DFT results

| compound | space group | functional | result |
|---|---|---|---|
| hexagonal CoRh3 | P-6m2 | r²SCAN | perceptual lightness L* 89; a* value 1; b* 1; C* value in CIELAB color space 2 |
| MgCr3Pd12 | P4/mmm | r²SCAN | logarithmic volume derivative of the magnetic moment 0.53; B 161 GPa |
| monoclinic Y6AlSe3S2 | C2/m | r²SCAN | hyperbolic window width 0.00 eV; avg. Im ε_inter for λ from 800 to 2500 nm 19 |
| tetragonal TiFe5Al4 | P4/mmm | r²SCAN | intraband plasma frequency 2.77 eV; v_F,rms 2.72 ×10⁵ m/s; bulk resistivity × electron mean free path 18.7 ×10⁻¹⁶ Ω m²; lowest plasma frequency ω_p 1.27 eV; max. plasma freq. 3.27 eV; best-axis ρλ 13.6 ×10⁻¹⁶ Ω m² |